Simulation summary

| Formula | Symmetry | System | Theory | Result |
|---|---|---|---|---|
| MnCu<sub>2</sub>Te<sub>3</sub> | P2<sub>1</sub>/m | - | r2SCAN+rVV10 | density ρ 6.67 g cm⁻³; ΔE vs. competing phases 15 meV/atom; cohesive energy (E<sub>coh</sub>) 3.44 eV/atom; DOS(E<sub>F</sub>) 0.37 per eV per atom |
| RhTiGe | Pnma | NM calculation | r²SCAN | density ρ 8.20 g cm⁻³; cohesive energy (E<sub>coh</sub>) 5.49 eV/atom; DOS(E<sub>F</sub>) 0.788 per eV per atom |
| Ga<sub>2</sub>SrO<sub>4</sub> | P2<sub>1</sub> | - | r²SCAN | density ρ 4.78 g cm⁻³; ΔE vs. competing phases 7 meV/atom; cohesive energy (E<sub>coh</sub>) 5.14 eV/atom |
| CdNi7C32O32 | R3 | - | r2SCAN+rVV10 | density ρ 1.99 g cm⁻³; ΔE vs. competing phases 454 meV/atom; cohesive energy (E<sub>coh</sub>) 5.78 eV/atom |